DFT results

According to r2SCAN meta-GGA, CaIrGa3Al in Pmma has an atomic volume of 18 Å^3/atom.
At the r2SCAN meta-GGA level, LaFeAl in C2/m shows an atomic volume of 22 Å^3/atom.
According to r²SCAN+rVV10, CdSn2O2BrCl in Cm has an energy above the convex hull of 60 meV/atom, an atomisation energy per atom of 3.70 eV/atom, a mass density of 5.42 g/cm³ and a formation energy with SOC of -1.299 eV/atom.
At the r2SCAN meta-GGA level, Sc6Si5 in Ibam shows a L* (CIELAB colour) of 76, a color coordinate a* of 2, a b* (CIELAB color) of 0.00 and a C* (CIELAB color) of 2.
According to r2SCAN meta-GGA, V3Mn4Ga in Pmmm has a C11 of 167 GPa, a C12 of 52.3 GPa, a C13 of 54.4 GPa, a C22 of 212 GPa, a C23 of 13.2 GPa and a C33 of 214 GPa.
According to r2SCAN meta-GGA, ordered Ba0.5Sr0.5Pd2Ge in P-6m2 has an unscreened plasma energy of the conduction electrons of 5.84 eV, a smallest principal value of unscreened ħω_p of 0.98 eV, a lowest-energy plasmon of 10.39 eV, a plasmonic FOM (−Re ε/Im ε) at 633 nm of 0.39, a fraction of incident sunlight absorbed by an opaque specimen of 39 % and a visible light transmittance of a 10 nm film of 48 %.
At the r2SCAN meta-GGA level, ScMnCoP2 in I-4m2 shows a Fermi-level DOS projected onto Sc 3d orbitals (per eV per Sc atom) of 0.51, a Fermi-level DOS projected onto Mn 3d orbitals (per eV per Mn atom) of 0.93, a Fermi-level DOS projected onto Co 3d orbitals (per eV per Co atom) of 0.45 and a Fermi-level DOS projected onto P 3p orbitals (per eV per P atom) of 0.098.
According to r²SCAN+rVV10 shifted to the HSE06 gap, Ba3Hf2Se7 in I4/mmm has a refractive index n (λ → ∞) of 2.79, an ε_∞ of 7.78, a n(589 nm) of 3.37, a long-wavelength birefringence of 0.047, a double refraction for 589 nm light of 0.072 and a direct absorption edge (α = 1 μm⁻¹) of 1.39 eV.
According to r²SCAN+rVV10, C30H24CoN4O8 in P-1 has an onset of opposite-spin states below the top of the valence band of 0.30 eV and a CBM offset between the two spin channels of 0.04 eV.
At the r2SCAN meta-GGA level, Sc2Ti2C3 in C2/m shows an elastic shear modulus of 112 GPa, an E of 269 GPa, a Poisson's ratio of 0.20, a mass density of 4.05 g/cm³, a B of 151 GPa and a universal anisotropy index A^U of 0.04.
At the r2SCAN meta-GGA level, YAgGe2 in P4/mmm shows a formation energy of -0.4 eV/atom.
According to r²SCAN shifted to the HSE06 gap, YScS3 in Pnma has a refractive index n (λ → ∞) of 2.73, an ε_∞ of 7.48, a n(589 nm) of 3.01, a long-wavelength birefringence of 0.067, a double refraction for 589 nm light of 0.087 and a direct absorption edge (α = 1 μm⁻¹) of 2.29 eV.
According to r²SCAN+rVV10, KTl5Br6 in C2/m has a V_zz at the K nucleus of 0.13 ×10²¹ V/m², a potassium electric field gradient (EFG) asymmetry parameter of 0.02, a size of the K NMR quadrupolar coupling C_Q of 0.189 MHz and a K NQR frequency ν_NQR (highest line) of 0.095 MHz.
According to r2SCAN meta-GGA, Mn5Ir in C2/m has a nearest-neighbour Mn–Mn distance of 2.64 angstrom and a shortest Mn–Ir bond length of 2.66 angstrom.
At the r2SCAN meta-GGA level, NbRh3In2 in P4/mmm shows a Fermi-level DOS projected onto Nb 4d orbitals (per eV per Nb atom) of 1.24, a Fermi-level DOS projected onto Rh 4d orbitals (per eV per Rh atom) of 0.46, a Fermi-level DOS projected onto In 5s orbitals (per eV per In atom) of 0.020 and a Fermi-level DOS projected onto In 5p orbitals (per eV per In atom) of 0.12.
According to r2SCAN meta-GGA, CrNiRh2 in I4/mmm has a density of states at the Fermi level of 1.06 per eV per atom.